DFT results

| Crystal | Symmetry | System | Functional | Remark | Result |
|---|---|---|---|---|---|
| Hf2Pd3Ag | P4mm | (110) surface, 9.7 Å film | r²SCAN | - | DOS near E$_{F}$ (about ±0.2 eV) 0.579 states/eV per atom |
| orthorhombic Sr$_{2}$Ni$_{3}$AuSb$_{4}$ | C222, orthorhombic | - | GGA-PBEsol | - | DOS near E$_{F}$ (about ±0.4 eV) 0.488 states/eV per atom |
| NaZr2VF11 | C2/m | Cl substituting for F (site 4 of 5), 1 in 22 | HSE | doubtful: it includes the strain energy of another functional's geometry | substitutional energy 2.7 eV |
| Ta10Nb | - | (001) film, about 7 Å thick ({510} on the underlying cubic axes), with W for the outermost Ta | LDA | - | DOS near E$_{F}$ (about ±0.2 eV) 0.994 states/eV per atom |